crystal; method; remark; result
AlTe homobilayer; r²SCAN+rVV10; -; "out-of-plane interlayer force constant per unit area 34.5 GPa/nm; interlayer sliding stiffness 9.44 GPa/nm; van der Waals gap (nucleus to nucleus) 3.62 angstrom"
fcc Au(111)/wurtz-stannite Cu₂CdSiSe₄(010) interface; r²SCAN+rVV10; -; "minimum atom–atom distance between film and substrate 2.58 angstrom; interface dipole barrier 0.559 eV"
fcc Au(111)/rhombohedral Al₄C₃(0001) stack; r²SCAN+rVV10 with HSE06 band edges; this method failed a lab check: a barrier's change between two metals on one substrate; "electron Schottky barrier 1.32 eV; hole Schottky barrier 0.824 eV"
monoclinic ZnSiO₃(110)/tetragonal CuGaSe₂(101) heterointerface; r²SCAN+rVV10 with HSE06 band edges; -; "valence-band edge of ZnSiO₃ above that of CuGaSe₂ -3.14 eV; conduction-band edge of ZnSiO₃ above that of CuGaSe₂ 1.05 eV"